Ti on Y's site in cubic Y2O3 [Ia-3] (charge +2, spin 1/2, on the Y site with 6 O at a mean 2.28 Å, about C1 symmetry, nucleus: O with 3 Y at 2.25 to 2.36 Å, with the most spin) was studied in HSE06, where its ¹⁷O A-tensor eigenvalue of smallest magnitude equals 78.7 MHz, its intermediate-magnitude principal value of the ¹⁷O hyperfine tensor equals 80.1 MHz, its oxygen-17 hyperfine interaction tensor eigenvalue farthest from zero equals -283 MHz and its A_iso^core(¹⁷O) equals 103 MHz.

Within HSE06, the (Ag_Zn + Na_Zn) complex in wurtzite ZnO (charge 0, spin 1, about Cs symmetry, nucleus: O with 3 Zn at 1.96 to 1.97 Å and 1 Ag at 2.13 Å, 2.13 Å from the atom with the most spin) is found to have a ¹⁷O A-tensor eigenvalue of smallest magnitude of -4.88 MHz, an intermediate-magnitude principal value of the ¹⁷O hyperfine tensor of 5.12 MHz, an oxygen-17 hyperfine interaction tensor eigenvalue farthest from zero of -8.69 MHz and an A_iso^core(¹⁷O) of 5.92 MHz.

Ta on Hf's site in HfO2 [Pca21] (charge -2, spin 1/2, about C1 symmetry, nucleus: O with 4 Hf at 2.13 to 2.25 Å, 3.67 Å from the atom with the most spin) was studied in HSE06 (remark: this charge is never the stable one; the electron may be partly the host's own), where its ¹⁷O A-tensor eigenvalue of smallest magnitude equals -3.71 MHz, its intermediate-magnitude principal value of the ¹⁷O hyperfine tensor equals -3.81 MHz, its oxygen-17 hyperfine interaction tensor eigenvalue farthest from zero equals -7.90 MHz and its A_iso^core(¹⁷O) equals 0.76 MHz.

Within HSE06, the (Al_Zr + v_O) complex in monoclinic ZrO₂ [No. 14] (charge 0, spin 1/2, on the O site with 3 Zr at a mean 2.09 Å, about C1 symmetry, nucleus: O with 3 Zr at 2.05 to 2.15 Å, 4.55 Å from the atom with the most spin) is found to have a ¹⁷O A-tensor eigenvalue of smallest magnitude of -2.33 MHz, an intermediate-magnitude principal value of the ¹⁷O hyperfine tensor of -2.75 MHz, an oxygen-17 hyperfine interaction tensor eigenvalue farthest from zero of -13.1 MHz and an A_iso^core(¹⁷O) of 2.31 MHz.

Within HSE06, N_O in bixbyite In₂O₃ (charge +2, spin 1/2, about C1 symmetry, nucleus: O with 1 N at 1.39 Å and 2 In at 2.21 to 2.48 Å, 1.39 Å from the atom with the most spin) is found to have a ¹⁷O A-tensor eigenvalue of smallest magnitude of 18.4 MHz, an intermediate-magnitude principal value of the ¹⁷O hyperfine tensor of 21.9 MHz, an oxygen-17 hyperfine interaction tensor eigenvalue farthest from zero of -120 MHz and an A_iso^core(¹⁷O) of 38.4 MHz.

Within HSE06, the (Al_Mg + N_O) complex in B1 MgO (charge +1, spin 1/2, about C2v symmetry, nucleus: O with 6 Mg at 2.10 to 2.14 Å, 2.93 Å from the atom with the most spin, mean of 2 alike) is found to have a ¹⁷O A-tensor eigenvalue of smallest magnitude of -3.34 MHz, an intermediate-magnitude principal value of the ¹⁷O hyperfine tensor of -3.35 MHz, an oxygen-17 hyperfine interaction tensor eigenvalue farthest from zero of -26.3 MHz and an A_iso^core(¹⁷O) of 6.23 MHz.

Within HSE06, F on O's site next to Ga on Hf's site in HfZrO4 [Pc] (polar orthorhombic phase, Hf and Zr in alternate (001) planes, charge -1, spin 1/2, on the O site with 2 Hf and 1 Zr at a mean 2.11 Å, about C1 symmetry, nucleus: O with 1 Ga at 1.97 Å, 1 Hf at 2.09 Å and 1 Zr at 2.10 Å, 1.97 Å from the atom with the most spin) (remark: this charge is never the stable one) is found to have a ¹⁷O A-tensor eigenvalue of smallest magnitude of -102 MHz, an intermediate-magnitude principal value of the ¹⁷O hyperfine tensor of -102 MHz, an oxygen-17 hyperfine interaction tensor eigenvalue farthest from zero of -137 MHz and an A_iso^core(¹⁷O) of 8.21 MHz.

Within HSE06, Au_Ga in monoclinic Ga₂O₃ (charge -1, spin 1/2, on the Ga site with 6 O at a mean 2.00 Å, about C1 symmetry, nucleus: O with 2 Ga at 1.81 to 1.91 Å and 1 Au at 2.15 Å, 2.15 Å from the atom with the most spin) is found to have a ¹⁷O A-tensor eigenvalue of smallest magnitude of -45.0 MHz, an intermediate-magnitude principal value of the ¹⁷O hyperfine tensor of -45.2 MHz, an oxygen-17 hyperfine interaction tensor eigenvalue farthest from zero of -109 MHz and an A_iso^core(¹⁷O) of 17.4 MHz.